Computed values

MS2 predicts that PtCuBe4 (F-43m) has a magnetic moment per atom of 0.0 μB per atom.

r2SCAN+rVV10 gives K2PbHgTe4 (#121) a magnetic moment per atom of 0.0 μB per atom.

r²SCAN gives Sr4Al6WO16 (#217) a magnetic moment per atom of 0.0 μB per atom.

r²SCAN predicts that Pb2TiOF6 (#12) has a magnetic moment per atom of 0.0 μB per atom.

r²SCAN gives Na3CrO4 (#111) (remark: the magnetic order is undecided) a magnetic moment per atom of 0.1 μB per atom.

r²SCAN gives KZr3C2S2 (R-3m) a magnetic moment per atom of 0.0 μB per atom.

r²SCAN gives CuCoO2 (#194) a magnetic moment per atom of 0.0 μB per atom.

r²SCAN predicts that Rb3La2V3O12 (#15) has a magnetic moment per atom of 0.0 μB per atom.